crystal & case & functional & remark & intensity-weighted ⟨ν̃_harm⟩ [1/cm] & ν$_{anh}$ (Morse estimate) [1/cm] & harmonic frequency with H replaced by D [1/cm] \\
\hline
α-cristobalite SiO2(101) with 4.9 single silanols per nm² & band of the antisymmetric C-H stretch of CH3 bonded to N (the lower in wavenumber of 2 such; 5 modes per cell) at the reacting site after the step O-SiMe3* + ZrCp(NMe2)3 → O-Zr(C5H5)(NMe2)2* + SiMe3(NMe2) (earlier: SiMe3(NMe2) binds at O-H and loses NMe2 as HNMe2), 1.6 nm² cell & r²SCAN+rVV10 & such values missed their lab check in r2SCAN+rVV10; the product may have lower forms & 2993 & 2859 & 2217 \\